MoRh2Al [P4/mmm, #123] | DFT-HSE06 | bulk modulus B0: 262 GPa
IrSi2 [Pnnm] | DFT-r2SCAN | formation energy from the elements: -0.4 eV/atom
Mg3Pb2HgS6 [P3m1, #156] | DFT-PBEsol | computed smallest valence-to-conduction band gap at the same k-point: 1.347 eV
Ra3Sr2CaSe3Te3 [Cm, #8] | r2SCAN+D3(BJ)-ATM (remark: doubtful: it includes the strain energy of another functional's geometry) | formation energy from the elements: -2.1 eV/atom
WPt2Cu [P4/mmm, #123], (100) biaxial strain, ε∥ = +1.5%, ε⊥ = 0 | EAM (force field) (remark: without LO-TO splitting) | highest-frequency Γ mode without LO–TO splitting: 188 cm⁻¹
Sr3ZnN2O [P4/mmm, #123] | DFT (LDA) | computed smallest valence-to-conduction band gap at the same k-point: 0.889 eV
NaSe [C2/m], on the lattice of NaS | DFT-HSE06 | mean distance to the closest neighbouring atom: 2.607 Å | average Se-site bond length (first coordination sphere): 2.369 Å
Mo2Rh3Ag3 [Amm2, #38] | MACE-MPA-0 (machine-learned potential) | frequency of the lowest Γ-point optical mode (negative values denote imaginary frequencies): 34.37 cm⁻¹
Zn4Se3SF4 [P1] | r2SCAN+D3(BJ) | effective mass of electrons: 0.52 mₑ
Hf2TiSiC4 [P3m1, #156], P = 8 GPa | HLE17 | computed bandgap: 1.2 eV
Al5P2AsSb2 [I-4m2, #119] | GAM (remark: without LO-TO splitting) | highest-frequency Γ mode without LO–TO splitting: 409 cm⁻¹
Mg2Hg2S3Se [R3m, #160], -2% isotropic strain within the (11-20) plane | HISS | computed bandgap: 1.5 eV
CsLaS2 [P63/mmc, #194] | DFT-r2SCAN (remark: without LO-TO splitting) | highest-frequency Γ mode without LO–TO splitting: 267 cm⁻¹
SnGeO4 [I-4m2, #119], P = 20 GPa | DFT-HSE06 | computed smallest valence-to-conduction band gap at the same k-point: 4.935 eV
CdZn2Ga [P4/mmm, #123], at the lattice parameters of AuZn2Ga | vdW-DF3-opt1 (remark: doubtful) | avg. Fermi velocity vF: 12.47 10⁵ m/s
FePtPdNi5 [P4/mmm, #123] | DFT-r2SCAN | net magnetization: 0.9 μB/atom
Cd3Sn3Se2Te4 [C2/m], on the lattice of Pb3Sn3Se2Te4 | HISS (remark: doubtful) | computed smallest valence-to-conduction band gap at the same k-point: 0.809 eV
TaPt [P4/nmm, #129], -1.5% isotropic strain within the (100) plane | DFT-r2SCAN | DOS within ~0.2 eV of EF: 0.439 states/eV per atom | avg. Fermi velocity vF: 5.899 10⁵ m/s | energy relative to the unstrained structure: 6.126 meV/atom | avg. in-plane stress (+ = tension): -3.727 GPa
SrBiBO4 [C2/m, #12] | HSE06+BSE | lowest direct exciton binding energy: 0.575 eV | E_opt (first bright exciton): 3.769 eV | index of refraction at 589 nm (excitons included): 2.252
NbNi2Zn3 [P4/mmm, #123] | DFT-PBEsol | DOS within ~0.2 eV of EF: 0.508 states/eV per atom | ħω_p (directional average): 5.172 eV | ωp (basal plane): 5.458 eV | Drude ħω_p (c-axis component): 4.548 eV | directionally averaged resistivity–mean free path product: 10.04 10⁻¹⁶ Ω m² | product of resistivity and electron mean free path in the ab plane: 8.756 10⁻¹⁶ Ω m²
RhPt2Zn [Cmmm], -1.5% biaxial strain in the (001) plane | DFT-PBEsol | frequency of the lowest Γ-point optical mode (negative values denote imaginary frequencies): 71.97 cm⁻¹
GaAl4P2As3 [I-4m2, #119], -0.75% uniaxial strain parallel to [110] | DFT-PBEsol | volume: 22 Å3/atom
CdHg3SeS2Te [Cm] | DFT-PBEsol | formation energy from the elements: -0.3 eV/atom
BeZn4SeTe4 [Imm2], +0.75% biaxial strain in the (001) plane | DD-r2SCANH+SOC | computed smallest valence-to-conduction band gap at the same k-point: 2.450 eV